Calculated properties

Si vacancy with added 4 H near the interface of SiO2 on the polar faces of 4H-SiC, depth 0.7 Å in the 4H-SiC, SiO2 on Si-face (0001), interface 1 / r²SCAN (remark: one site in one model; one charge is only metastable; its depth differs with its charge; the same calculation in HSE06 missed its lab check) / (+1/0) charge transition level above the VBM of 4H-SiC -3.69 eV